Simulation summary

When Zn substituting for Ni at the Σ9 (221)[1-10] symmetric tilt grain boundary in CsCl-type NiAl (one solute atom per 0.74 nm²) is calculated with RPBE (remark: not checked against measurements), the segregation energy from a substitutional site in bulk NiAl (negative if bound) (most stable site) is -0.72 eV.